- monoclinic hafnia (#14), pair made of interstitial hydrogen and calcium on the hafnium site (H_i–Ca_Hf), in its lowest form at each charge: HSE06 (remark: the pair may not be bound; not checked against measurements) relaxation volume (charge -3, Fermi level at the valence band top) 12.2 Å³, relaxation volume (charge -3, Fermi level at the conduction band bottom) 12.0 Å³, slope of the formation energy with tensile biaxial strain in the (001) plane (charge -3, Fermi level at the valence band top) -278 meV/%, slope of the formation energy with tensile strain under uniaxial stress along [100] (charge -3, Fermi level at the valence band top) -185 meV/%
- amorphous In-Ga oxide (In:Ga = 1:1), O atom (bonded to 2 In and 1 Ga; 3.95 Å from the defect) at an O vacancy holding one H (charge -1; as H on metal; the missing O was bonded to 2 In and 2 Ga; nearest metals Ga at 1.9 Å, In at 2.1 Å, In at 2.2 Å, Ga at 2.3 Å and Ga at 3.6 Å): r²SCAN (remark: not checked against measurements; a learned potential made the glass; metals trap two of the electrons, and in HSE06 such forms are almost never as stable as charge +1; without the cell's charged background, about 0.2 eV higher per unit of positive charge; with the core hole its sign may differ) initial-state O 1s binding-energy shift (relative to its element's mean in the defect-free film) -0.63 eV, initial-state O 1s binding-energy shift (relative to the same atom without the defect) 0.11 eV
- tetragonal (P42/nmc) Hf0.5Zr0.5O2 with Pr on 12.5% of the cation sites and compensating vacancies on 3.12% of the O sites, stress-free, one quasi-random Hf14Zr14Pr4O62 cell: r²SCAN+rVV10 (remark: not checked against measurements; the tetragonal cell is distorted, and is tetragonal only on average) shortest edge of the pseudocubic cell 5.137 Å, middle edge of the pseudocubic cell 5.140 Å, longest edge of the pseudocubic cell 5.181 Å
- As dangling bond backed by one each of Al, Ga and In, with an S atom added, near the interface of Al2O3 on As-terminated In0.5Ga0.5As(001), 0.8 Å into the In0.5Ga0.5As from interface 2, the lower As-terminated (001) face of In0.5Ga0.5As against Al2O3: TASK (remark: one site in one model; shallow levels aren't counted; a lower structure may be missing; the passivant also bonds to other atoms; a nearby site is lower; a lower state of another sort isn't counted) stable charge with the Fermi level at the VBM of In0.5Ga0.5As 0.00 e, stable charge with the Fermi level at the CBM of In0.5Ga0.5As -1 e
- Ti30Si45N25 as a non-crystalline solid, melt-quenched, atoms at rest: LDA + Kubo-Greenwood on PBEsol geometries (remark: the same calculation in r2SCAN missed its lab check on glasses; glasses richer in Si come out far too low; quenched so fast that a real film may be bonded otherwise; a learned potential made the glass) residual resistivity 209 μΩ cm
- interstitial H near the interface of amorphous Al2O3 on SnO(001), 0.2 Å into the SnO from interface 1, bonded to 1 O at charge +1, bonded to 1 Sn at charge -1: TASK (remark: one site in one model; shallow levels aren't counted) stable charge with the Fermi level at the VBM of SnO 1 e, stable charge with the Fermi level at the CBM of SnO -1 e
- Pt on Mo's site in amorphous MoN, mean over sites: r²SCAN (remark: a learned potential made the glass) Bader charge of Pt 0.09 e, Bader volume of Pt 16.3 Å³, magnetic moment of Pt 0 μB, distance from Pt to its nearest atom 2.05 Å
- initially bare hexagonal La2O3(0001), after replacing 0.8 O per nm² by 2 Br each, reaction O(surface) + 2 HBr(g) → 2 Br(surface) + H2O(g), 1.20 nm² cell: r²SCAN+rVV10 (remark: not checked against measurements) mean reaction energy (from zero up to this coverage) -2.85 eV
- crystalline BAs (F-43m) containing 6.25 Cd_B impurities per hundred B sites (2.3×10²¹ cm⁻³), periodic array of neutral dopants, at the undoped r2SCAN lattice, no spin-orbit coupling: TASK on r²SCAN geometries (remark: not checked against measurements) Fermi level below the valence band edge (undoped host with as many holes in jellium) 0.667 eV
- decomposition of Si2Cl6* to SiCl2SiCl3* + Cl* over Ni/Si-terminated NiSi(111) in the presence of coadsorbed CO (6.9 nm⁻²), 1.16 nm² cell: RPBE//rev-vdW-DF2 (remark: the surface itself rearranges; the barrier may be too low, as DFT didn't follow the whole path) energy of the transition state relative to the gas-phase reactant 2.21 eV
- amorphous phase of InGaZnO4 (270 K/ps quench), Zn atom (neighbours O at 1.93, 2.01 and 2.02 Å; H at 1.65 Å; nearest metal Zn at 2.98 Å; 1.65 Å from the defect) at an O vacancy with one H 4.0 Å away (charge +1; as H on metal; the missing O was bonded to 1 In and 2 Zn; the metals nearest to the vacant site are Zn at 1.8 Å, In at 2.2 Å, Zn at 2.3 Å, In at 2.8 Å and Ga at 3.1 Å): LAK ΔSCF on r²SCAN geometries (remark: not checked against measurements; a learned potential made the glass; includes a lasting rearrangement of the glass; without the cell's charged background, about 0.2 eV higher per unit of positive charge) core-level Zn 2p binding-energy shift (relative to its element's mean in the defect-free film) 0.29 eV
- single-layer NbOI2-type TaOFCl in which Cl and F occupy alternate bridge sites and each short metal pair straddles a bridging Cl, in a form with no polar shift, on its own relaxed lattice: LDA (remark: not checked against measurements; it has no polar well) energy relative to the polar form 0.0 meV per 8-atom cell
- second transition state in the aqueous oxidation of the Si-Si bond of SiF3-SiH2BH3⁻ (a cluster model of boron-doped silicon) by peracetic acid, 3 further explicit waters, etchant at 1 mol/L, multistep oxidation; at this point: Si-O forms, Si-Si breaks, O-O breaks and H transfer: B3LYP-D4/C-PCM Si-Si distance (bond to the leaving group) 2.409 Å, magnitude of the imaginary frequency 455 cm-1
- aqueous Si-N acid hydrolysis of Si(NH2)3-NH2 (SiN cluster model) with H3O⁺, 4 further explicit waters, etchant at 1 mol/L, associative path: ωB97M-V/SMD//B3LYP-D4 (remark: this method missed its lab check) Gibbs energy of the reactant complex relative to the separated reactants (25 °C) -29.0 kJ/mol, Gibbs energy of the first transition state relative to the separated reactants (Si-O forms, 25 °C) -9.6 kJ/mol, Gibbs energy of the second intermediate relative to the separated reactants (adduct, 25 °C) -13.6 kJ/mol, Gibbs energy of the third intermediate relative to the separated reactants (adduct, 25 °C) -94.1 kJ/mol, Gibbs energy of the fourth intermediate relative to the separated reactants (adduct, 25 °C) -94.8 kJ/mol, Gibbs energy of the fourth transition state relative to the separated reactants (Si-N breaks, 25 °C) -56.9 kJ/mol
- hexagonal gallium nitride, pair made of scandium on the gallium site and iron on the gallium site (Sc_Ga–Fe_Ga), charge 0, spin 5/2, about C1 symmetry, nucleus: Ga with 4 N at 1.93 to 1.96 Å, 3.21 Å from the atom with the most spin: DD-PBE0 on HSE06 geometries quadrupole coupling eQVzz/h of ⁶⁹Ga -4.28 MHz, net spin on the atom (in its Voronoi cell) 0.012 electrons
- HfO2 in the polar orthorhombic Pca2_1 structure with Sr replacing 3.12% of the cations and O vacancies on 1.56% (compensating) and 3.12% (uncompensated) of the O sites, stress-free, one quasi-random Hf31SrO61 cell, single domain, axis 1 the long one and 3 along the polarization as counted from fluorite: PBEsol (remark: not checked against measurements) piezoelectric constant d33 -2.8 pm/V, piezoelectric constant d31 -1.8 pm/V, piezoelectric constant d32 -2.1 pm/V, piezoelectric constant d15 -2.4 pm/V, piezoelectric constant d24 6.9 pm/V, piezoelectric constant d33,f of a clamped film (along c) -4.16 pm/V
- the gas-phase protolysis ZrCl4 + CH3CH2OH → Zr(CH3CH2O)Cl3 + HCl: ωB97X-D3(BJ) Zr-O distance (new bond in the first product) 1.86 Å, Zr-O Mayer bond order (new bond in the first product) 1.08, Hirshfeld charge on the Zr in the first product 0.69 e, H-Cl distance (new bond in the second product) 1.28 Å, H-Cl Mayer bond order (new bond in the second product) 0.99
- one Cr atom on free-standing pristine monolayer 1H-WSe2, at 6% biaxial tension: rev-vdW-DF2 on r²SCAN+rVV10 geometries (remark: the same calculation in r2SCAN+rVV10 missed its lab check) binding energy (at its deepest site, against the free atom, positive if bound) 2.33 eV
- Pt (Fm-3m), in tension along [100], other stresses relaxed: r²SCAN (remark: a lower, probably false magnetic state was set aside; past the first instability in r2SCAN) transverse strain (along [010], at 22.5% tensile strain) -5.7 %, transverse strain (along [010], at 25% tensile strain) -6.0 %, transverse strain (along [010], at 27.5% tensile strain) -6.4 %, transverse strain (along [010], at 30% tensile strain) -6.7 %, transverse strain (along [010], at 32.5% tensile strain) -6.9 %, transverse strain (along [010], at 35% tensile strain) -7.2 %
- (101) surface of α-cristobalite SiO2 with 4.9 Q³ silanols/nm², band of the torsion of OH bonded to Si (one mode per cell) at the reacting site before the step Zn-O-H* + Hf(NMe2)4 → Zn-O-Hf(NMe2)3* + HNMe2 (earlier: ZnMe2 binds at O-H and loses Me as CH4, then H2O replaces the grafted group's Me with OH, releasing CH4), 1.6 nm² cell: r²SCAN+rVV10 (remark: not checked against measurements) infrared intensity (per cell, field normal to the surface) 0.4 km/mol
- initially clean AlN(10-10) after adsorption of 13.0 F atoms per nm², 0.93 nm² cell: r²SCAN+rVV10 (remark: a rebuilt layer, which a real surface needn't reach; not fully relaxed) mean Bader charge before the modification (lifted surface Al bonded to 4 F of the added atoms) 2.43 e, mean Bader charge after the modification (lifted surface Al bonded to 4 F of the added atoms) 2.60 e
- zinc-blende InP (F-43m), interstitial Au, charge +1, no free-carrier scattering: HSE06 (partly with r²SCAN force constants) + T-matrix and Boltzmann transport (remark: the same calculation in r2SCAN missed its lab check on dopants that give free carriers; the defect's scattering is probably a little low; rough, as an atom is too loosely held to be harmonic) lattice thermal conductivity at 300 K (1e17 defects/cm³) 70.3 W/(m K), lattice thermal conductivity at 300 K (1e18 defects/cm³) 61.9 W/(m K), lattice thermal conductivity at 300 K (1e19 defects/cm³) 38.9 W/(m K), lattice thermal conductivity at 300 K (1e20 defects/cm³) 16.3 W/(m K)
- Si2Cl6* → SiCl2SiCl3* + Cl* step on a CoSi(100) slab with Co/Si termination and 1.3 iPr-amd per nm² already adsorbed, 1.56 nm² cell, iPr-amd: N,N'-diisopropylacetamidinate: RPBE//rev-vdW-DF2 (remark: the clean surface's cell may differ in width) energy of the transition state less that on the clean surface, both relative to the gas 1.22 eV
- MgSiO3 with an amorphous structure, reaction Si-O + H2 → Si-H + H-O of one molecule with one Si-O bond, at one 1.56 Å bond picked for a low transition state, with the attacked Si bonded to 4 O, and the leaving O to 1 Si and 1 Mg at an angle of 144° to the bond: r²SCAN on r²SCAN+rVV10 geometries (remark: barely checked against measurements; a learned potential made the glass; probably about 0.2 eV too low, to judge by coupled cluster on molecules; the search is unsure in glasses with a metal; the attacked bond doesn't fully break) transition-state energy (relative to the free gas and the empty glass) 1.78 eV
- indium gallium oxide (amorphous, 1 In per 2 Ga), O atom (neighbours Ga at 1.82 Å (which has 4 O), Ga at 1.94 Å (5 O), Ga at 1.96 Å (5 O); 2.17 Å from the defect) at an O vacancy (charge +2; the missing O was bonded to 2 In and 1 Ga; nearest metals Ga at 2.1 Å, In at 2.2 Å, In at 2.4 Å, Ga at 2.9 Å and Ga at 3.4 Å), 1 eV broadening, energy scale calibrated to ZnO's measured peak: r²SCAN with a full core hole (remark: not checked against measurements; a learned potential made the glass) peak cross-section of the O K-edge absorption (1st of 3 peaks) 1.32 Mb, peak cross-section of the O K-edge absorption (2nd of 3 peaks) 0.93 Mb, peak cross-section of the O K-edge absorption (3rd of 3 peaks) 0.43 Mb
- amorphous In-Ga-Zn-O (In:Ga:Zn = 3:2:1), interstitial H (charge 0; as H on metal; nearest metals Zn at 1.7 Å, Ga at 2.5 Å, In at 2.8 Å, Ga at 2.9 Å and In at 2.9 Å): HSE06 (remark: not checked against measurements; a learned potential made the glass) energy relative to the mean of the two neighbouring charge states (positive if this form is never stable, counting only the hydride at -1) 1.98 eV
- H-covered Si(111) with one adatom bound to each topmost Si, etch step (*Si)2SiI2 + I2(g) → (*Si)SiI3 + *SiI (I2 breaking the Si-Si back bond; once the site has reacted with 1 HI), 1.15 nm² cell: HSE06-D3(BJ)//r²SCAN+rVV10 with a ωB97M-V cluster correction (remark: not checked against measurements) adsorption energy before reaction (negative if bound) -0.52 eV
- tetragonal gallium aluminum antimonide GaAlSb2 (#115), chromium on the gallium site (Cr_Ga), an ordered alloy: r²SCAN+rVV10 unpaired electrons (charge 0) 3, unpaired electrons (charge -1) 4, unpaired electrons (charge -2) 5, local moment on the Cr atom (charge 0, in its PAW sphere) 3.22 μB, local moment on the Cr atom (charge -1, in its PAW sphere) 3.40 μB, local moment on the Cr atom (charge -2, in its PAW sphere) 3.57 μB
- reaction Hf(N(CH3)2)4(NH2)* → Hf(N(CH3)2)4(NH)* + H* on Hf/N-terminated HfN(100): r²SCAN+rVV10//rev-vdW-DF2 (remark: the same calculation in rev-vdW-DF2 missed its lab check) activation barrier from the adsorbed reactant 1.19 eV
- reaction IrCp(CO)2* → Ir(CO)2* + (Cp)* on Ir(111) precovered with 1.9 (Cp) per nm², 1.61 nm² cell: RPBE//rev-vdW-DF2 (remark: an adsorbate's ring lies on the surface, and has nearly left its metal; the layer has a lower arrangement that the search missed) activation barrier from the adsorbed reactant 0.53 eV
- N GB diffusion in bcc W (along the Σ3(111)[1-10] STGB): RPBE (remark: the same calculation in r2SCAN missed its lab check) segregation energy from its most stable site in bulk W (negative if bound) -2.96 eV
- tetragonal indium aluminum phosphide InAlP2 (#115), ruthenium on the indium site (Ru_In): HSE06 zero phonon line (hole capture at charge -1) 1.43 eV, relaxation energy (hole capture at charge -1) 0.19 eV, mean phonon energy (hole capture at charge -1) 37 meV, lower bound on the Huang Rhys factor (hole capture at charge -1) 5.0, classical barrier to nonradiative capture (hole capture at charge -1) 2.07 eV, emission peak if radiative (hole capture at charge -1) 1.24 eV